compound; space group; case; method; result; experiment
C15 TaCo2; Fd-3m; -; DFT-PBE; "density 13.01 g/cm3; mean nearest-neighbour distance 2.517 angstrom; lattice parameter along the a axis 6.733 angstrom; average Ta-site bond length (16 nearest neighbors) 2.822 angstrom"; "a = 6.72 Å (MgCu2 type (C15)); TaCo2 (α, MgZn2 type, P63/mmc): density 12.73 g/cm³ (X-ray density, X-ray diffraction)"
CdHgSeTe; P3m1; under biaxial strain of -1% in the (0001) plane; Stillinger-Weber (force field); atomic volume 30.5 Å³ per atom; -
NiAs-type SnCu; -; +0.75% axial strain in the [0001] direction; DFT-PBEsol; "electronic DOS in a window of about ±0.2 eV centered on the Fermi energy 0.315 states/eV per atom; Fermi-surface average of v_F 11.42 10⁵ m/s; uniaxial stress σ (positive in tension) 1.322 GPa"; -
SnPtSe4; -; sheet, +1.5% biaxial strain in its plane; DFT-PBEsol; theoretical E_gap 0.89 eV; -